According to DFT (r2SCAN), LiCeCo (Pnma, No. 62) has a mass density of 6.25 g/cm³, a cohesive energy (E_coh) of 3.41 eV atom⁻¹ and a density of states at the Fermi energy of 0.41 per eV per atom.
At the hybrid DFT (HSE06) level, TlBaO2Br (Cmcm) shows an E_form of -1.54 eV atom⁻¹.
According to DFT (r2SCAN), CaFe3C (Pm-3m, No. 221) has a site magnetic moment (max.) of 2.34 μB, a μ_0M of 0.00 T, an abs(P(E_F)) of 0.0 % and a magnetic energy difference ΔE = E_other − E_FM (lowest-energy other order) of -23.2 meV per magnetic atom.
At the DFT (r2SCAN) level, ScNi5 (P6/mmm, No. 191) shows an E_form of -0.26 eV atom⁻¹.
At the DFT (r2SCAN) level, LiTiIn2 (P4/mmm, No. 123) shows an E_form of -0.29 eV atom⁻¹.
According to DFT-PBEsol, Na2CuAs (Cmcm, No. 63) has an E_form of -0.34 eV atom⁻¹.
At the r2SCAN+U level, MgV4O5 (P3m1) shows a site magnetic moment (max.) of 2.18 μB, a μ_0M of 0.00 T and a magnetic energy difference ΔE = E_other − E_FM (lowest-energy other order) of -393 meV per magnetic atom.
Experimentally, SrSe (Fm-3m) has a density of 4.54 g/cm³ and a cohesive energy of 776 kJ/mol (heats of formation). At the r2SCAN+rVV10 level, B1 SrSe shows a mass density of 4.55 g/cm³, an energy relative to the most stable decomposition products of -511 meV atom⁻¹ and a cohesive energy (E_coh) of 4.71 eV atom⁻¹.
According to hybrid DFT (HSE06), NaAg(CN)2 (C2/m, No. 12) has a computed smallest valence-to-conduction band separation at the same k-point of 3.92 eV.
At the DFT-PBE level, Gd2FeB6 (Pmma) shows an elastic shear modulus of 144.3 GPa and a Young's modulus (Y) of 342 GPa.
At the DFT-PBE level, YRh3 (Pm-3m, No. 221) shows a mass density of 9.98 g/cm³, an energy relative to the most stable decomposition products of 94 meV atom⁻¹, a cohesive energy (E_coh) of 5.81 eV atom⁻¹ and a density of states at the Fermi energy of 1.01 per eV per atom.
According to r2SCAN+U, LiCo2CrO4 (P-1, No. 2) has a volume per atom of 9.2 A^3/atom.
At the r2SCAN+rVV10 level, Ag3VS4 (P-43m, No. 215) shows a mass density of 4.02 g/cm³, an energy relative to the most stable decomposition products of 51 meV atom⁻¹ and a cohesive energy (E_coh) of 3.76 eV atom⁻¹.
At the r2SCAN+rVV10 level, Ba2Cd2P2Te (R-3m, No. 166) shows an E_form of -1.10 eV atom⁻¹.
According to PBE against the same mixture, LuCo2B6 (Immm) (compare: mixture) has a PBE energy relative to the mixture of competing phases of 48 meV atom⁻¹.
According to DFT (r2SCAN), a (100) slab of LaZn2Al2 (I4/mmm, No. 139) has an E_vac − E_F of 3.93 eV.
According to DFT (r2SCAN), Na2LaBiO4 (P2/c, No. 13) has an E_form of -2.15 eV atom⁻¹.
At the a test of r2SCAN's magnetic order (no splitting calculated) level, marcasite-type NiSe2 (Pnnm, No. 58) shows an average altermagnetic splitting ⟨ΔE⟩ from HSE06 of 0.000 eV.
Measurements on KAgSe (P4/nmm) find a density of 4.84 g/cm³ (PbFCl type, X-ray density, X-ray diffraction). According to HSEsol, KAgSe (P4/nmm, No. 129) has a computed smallest valence-to-conduction band separation at the same k-point of 1.30 eV, a mass density of 4.96 g/cm³ and an energy relative to the most stable decomposition products of 14 meV atom⁻¹.
According to DFT-PBE, TbIrAl4Si2 (P4/mmm, No. 123) has a volume per atom of 17.9 A^3/atom.
At the r2SCAN+rVV10 level, TaSiICl7 (Pm) shows a computed smallest valence-to-conduction band separation at the same k-point of 1.56 eV.
According to DFT-PBEsol, MgReH8 (C2/m, No. 12) has a mass density of 4.28 g/cm³.
At the r2SCAN+U level, MnSi2O5 (C2/c) shows a magnetization M of 0.00 μB/atom.
At the DFT-PBE level, AuVO4 (P4_2/m, No. 84) shows a mass density of 4.58 g/cm³, an energy relative to the most stable decomposition products of 11 meV atom⁻¹ and a cohesive energy (E_coh) of 4.86 eV atom⁻¹.